At the r2SCAN+rVV10 level, the band of the bend of SH bonded to Mo (one mode per cell) at the reacting site after the step O-MoOCl3* + H2S → O-MoOCl2(SH)* + HCl (earlier: MoOCl4 binds at O-H and loses Cl as HCl) on OH-terminated α-cristobalite SiO2(101) with 4.9 single Si-OH groups per nm² (slab model with a cell area of 1.6 nm²) (remark: such values missed their lab check in r2SCAN+rVV10; the product may have lower forms; less sure, as it couples to atoms that were held) shows a vibrational frequency in the harmonic approximation of 764 1/cm and a harmonic frequency with H replaced by D of 549 1/cm.
At the rev-vdW-DF2 level, the band of the bend of SiH bonded to three Si (8 modes per cell) at the reacting site after the step BCl3(g) → BCl2* + Cl* (at two bonded surface atoms (bare Si and bare Si)) on otherwise H-terminated Si(110) (slab model with a cell area of 1.3 nm²) (remark: the product may have lower forms) shows an ω_harm (intensity-weighted mean) of 610 1/cm.